formula & space group & theory & result \\
\hline
Hg$_{3}$Te$_{2}$Se & Imm2 & r2SCAN+rVV10 & photon-energy span of the hyperbolic band 0.00 eV; chroma C* 7; CIELAB lightness 68; CIELAB red–green component 1; b* 7; solar absorption efficiency of a flat surface 65 % \\
MnNi4Zn3 & R-3m & DFT (r2SCAN) & photon-energy span of the hyperbolic band 0.00 eV; chroma C* 8; CIELAB lightness 79; CIELAB red–green component -1; b* 8; minimum principal-axis plasma energy ħω_p,min 5.71 eV \\
BiIrO$_{4}$ & P2$_{1}$/c & DFT (r2SCAN) & photon-energy span of the hyperbolic band 0.00 eV; chroma C* 7; CIELAB lightness 50; CIELAB red–green component 1; b* -7; minimum principal-axis plasma energy ħω_p,min 0.89 eV \\
MAX-phase V$_{2}$GeC & - & DFT (r2SCAN) & photon-energy span of the hyperbolic band 0.00 eV; chroma C* 7; CIELAB lightness 76.3; CIELAB red–green component 4; b* 6; minimum principal-axis plasma energy ħω_p,min 4.02 eV \\
SrPt$_{6}$P$_{2}$ & Pa-3 & DFT (r2SCAN) & photon-energy span of the hyperbolic band 0.00 eV; chroma C* 4; CIELAB lightness 76; CIELAB red–green component 3; b* 3; minimum principal-axis plasma energy ħω_p,min 1.94 eV \\
Mo$_{12}$NiSi$_{3}$ & Pmmm & r2SCAN+rVV10 & photon-energy span of the hyperbolic band 0.00 eV; chroma C* 0.0; CIELAB lightness 82; CIELAB red–green component 0.00; b* 0.0; minimum principal-axis plasma energy ħω_p,min 2.66 eV \\
LaRhIn$_{2}$ & Cmcm & r2SCAN+rVV10 & photon-energy span of the hyperbolic band 0.00 eV; chroma C* 0.0; CIELAB lightness 77; CIELAB red–green component 0.00; b* 0.0; minimum principal-axis plasma energy ħω_p,min 3.65 eV \\
Mn$_{2}$Pt$_{5}$Zn & P4/mmm & DFT (r2SCAN) & photon-energy span of the hyperbolic band 0.00 eV; chroma C* 1; CIELAB lightness 82; CIELAB red–green component 1; b* -1; minimum principal-axis plasma energy ħω_p,min 4.77 eV \\
Nb$_{4}$Co$_{4}$Si$_{7}$ & I4/mmm & DFT (r2SCAN) & photon-energy span of the hyperbolic band 0.00 eV; minimum principal-axis plasma energy ħω_p,min 2.14 eV; plasma frequency anisotropy ω$_{p}$,mid/ω$_{p}$,max along the principal axes 0.75; light transmittance τ$_{v}$ of a layer of thickness 200 nm under daylight illumination 0.00 %; negative of the ratio of the real to the imaginary part of the permittivity at 555 nm 0.00 \\
Pt$_{2}$SnBi$_{3}$ & R-3 & r2SCAN+rVV10 & photon-energy span of the hyperbolic band 0.00 eV; chroma C* 1; CIELAB lightness 84.4; CIELAB red–green component 0.00; b* 1; minimum principal-axis plasma energy ħω_p,min 2.80 eV \\
Nb2S & C2/m & DFT (r2SCAN) & photon-energy span of the hyperbolic band 0.00 eV; chroma C* 3; CIELAB lightness 78.1; CIELAB red–green component 0.00; b* 3; minimum principal-axis plasma energy ħω_p,min 2.45 eV \\
Fe$_{5}$Ni$_{3}$ & P4/mmm & DFT (r2SCAN) & photon-energy span of the hyperbolic band 0.00 eV; chroma C* 1; CIELAB lightness 81; CIELAB red–green component -1; b* 0.0; minimum principal-axis plasma energy ħω_p,min 6.00 eV \\
CaCuIn$_{2}$ & Cmcm & DFT (r2SCAN) & photon-energy span of the hyperbolic band 0.00 eV; chroma C* 3; CIELAB lightness 82; CIELAB red–green component -3; b* 0.0; minimum principal-axis plasma energy ħω_p,min 4.22 eV \\
HoRuGa$_{3}$ & Pm-3m & DFT (r2SCAN) & photon-energy span of the hyperbolic band 0.00 eV; chroma C* 4; CIELAB lightness 78; CIELAB red–green component -2; b* 3; minimum principal-axis plasma energy ħω_p,min 3.59 eV \\
Cu2Ge2Sm & I4/mmm & DFT (r2SCAN) & photon-energy span of the hyperbolic band 0.00 eV; chroma C* 4; CIELAB lightness 75; CIELAB red–green component 4; b* -1; minimum principal-axis plasma energy ħω_p,min 5.08 eV \\
Ti2TaC3 & Pnma & DFT (r2SCAN) & photon-energy span of the hyperbolic band 0.00 eV; chroma C* 6; CIELAB lightness 68; CIELAB red–green component -2; b* -6; minimum principal-axis plasma energy ħω_p,min 5.11 eV \\